amorphous InGaZnO4 (cooled at 270 K/ps), Ga atom (neighbours O at 1.81, 1.85 and 1.92 Å; nearest metal Ga at 3.10 Å; 1.89 Å from the defect) with the most spin in its sphere at an O vacancy (charge +1; the missing O was bonded to 1 In, 1 Ga and 2 Zn; nearest metals Ga at 1.9 Å, In at 2.2 Å, Zn at 2.4 Å, Zn at 2.6 Å and Ga at 3.4 Å) by HSE06 on r²SCAN geometries (remark: a learned potential made the glass; this form is never the stable one in HSE06) -> s contribution to the local spin moment in the PAW sphere 0.108 electrons, atomic p spin population (PAW sphere) 0.105 electrons, on-site d spin population (PAW sphere) 0.007 electrons